Calculated properties

formula; space group; system; method; remark; result; observed
BaSe2O5; C2/c; atomically thin sheet, 1-layer; DFT (LDA); -; CBM depth below vacuum 3.15 eV; -
Hf3Ti2W3C4; P3m1; neutral W vacancy (site 3 of 3), 48-atom cell, from the pure elements; DFT-PBEsol; -; formation enthalpy 2.26 eV; -
HfZrAsP; P-3m1; (11-20)-oriented surface, d_slab = 5.5 Å; rev-vdW-DF2; -; computed energy band gap 0.00 eV; -
Sc2In3; P4/m; (100)-oriented surface, d_slab = 3.5 Å; DFT (LDA); -; electron work function 4.05 eV; -
LaIr2GeP; Cmme; silicon substituting for germanium (Si_Ge), substituted fraction x = 1/6; PET-MAD-S 1.6 (machine-learned potential); -; ΔE_sub -0.53 eV; -
ScRh2Pt; P4/mmm; -; OFR2; -; density of states N(E) averaged over approximately E_F ± 0.4 eV 0.863 states/eV per atom; -
FeCu4S4; I-42m; Sn substituting for Fe, 1 in 4; MS1; -; "density of states N(E) averaged over approximately E_F ± 0.4 eV 0.331 states/eV per atom; spin polarization P close to the Fermi level 51.41 %; net spin magnetization integrated over the cell 12 μ_B; maximum spin magnetic moment on a single atom 3.251 μ_B"; -
LiScPdGe; F-43m; (110) surface, 6.6 Å film; TPSS; doubtful: it includes the strain energy of another functional's geometry; E_surf 1.23 J/m²; -
Fe3Co2Ga; C2/m; -; AM05; -; computed energy band gap 0.00 eV; -
Y5N; R-3m; oxygen substituting for nitrogen (O_N), substituted fraction x = 1/4; HSE03; -; density of states N(E) averaged over approximately E_F ± 0.4 eV 0.971 states/eV per atom; -
V6SiC3; P21/m; Bi substituting for Si, 1 in 4; DFT-PBEsol; -; density of states N(E) averaged over approximately E_F ± 0.4 eV 0.677 states/eV per atom; -
PtPb2; I4/mcm; (100)-oriented surface, d_slab = 7.0 Å; DFT-PBEsol; -; E_surf 0.46 J/m²; -
Ba2MgAu; -; (110) film, about 8 Å thick (on the ordered crystal's own axes), with Cu for the outermost Au; DFT-HSE06; -; density of states N(E) averaged over approximately E_F ± 0.2 eV 0.963 states/eV per atom; -
GeO2; Ima2; -; DFT-r2SCAN; -; "a-axis lattice constant 10.90 Å; length of lattice vector b 8.323 Å; c-axis length 5.085 Å"; -
ScInSb6Se8Te4; -; sheet; DFT-r2SCAN; -; "⟨d_NN⟩ 2.800 Å; thickness between the outermost atoms 6.908 Å; a-axis lattice constant 8.178 Å; length of lattice vector b 14.27 Å; average distance from Sc to its 6 nearest neighbors 2.774 Å; average distance from In to its 6 nearest neighbors 2.839 Å"; -
NbCuAl; I4mm; -; DFT-r2SCAN; -; computed energy band gap 0.00 eV; -
VCrRuGa; F-43m; (110)-oriented surface, d_slab = 8.4 Å; DFT-r2SCAN; doubtful; total magnetic moment per atom 0.57 μB/atom; -
BaRh2GeP; I4mm; (100) surface, 4.0 Å film; DFT-r2SCAN; -; "⟨d_NN⟩ 2.486 Å; vertical distance between the film's topmost and bottommost nuclei 4.004 Å; shortest nearest-neighbor distance 2.244 Å"; -
4H-GeC; -; neutral missing germanium atom (v_Ge) (site 2 of 2), 32-atom supercell, Ge-rich conditions; DFT-r2SCAN; -; formation enthalpy 6.26 eV; -
Zr2TiGe2; P4/mbm; (100)-oriented surface, d_slab = 10.4 Å; OFR2; -; computed energy band gap 0.00 eV; -
SrInP; P4/nmm; (100) surface, 6.4 Å film; DFT-HSE06; doubtful: it includes the strain energy of another functional's geometry; E_surf 0.78 J/m²; -
UPtGa; P-62m; -; PBEsol+SOC; -; total magnetic moment per atom 0.56 μB/atom; saturation moment per atom 0.4 μB (Fe2P type, polycrystal, 4.2 K, spontaneous moment)
Y3Pt2Si3; Cmcm; aluminum substituting for silicon (Al_Si) (9-fold site), substituted fraction x = 1/18; SevenNet-0 (machine-learned potential); -; ΔE_sub 0.72 eV; -
SbAsP6; R3; -; DFT (LDA); -; "C33 48.64 GPa; C44 43.10 GPa; Γ-point frequency of the computational cell's topmost phonon branch 395.5 cm^-1; Poisson's ratio ν_H in the Hill approximation 0.321; longitudinal wave speed c_L in a polycrystal 4.214 km/s; aggregate shear-wave velocity V_S 2.166 km/s"; -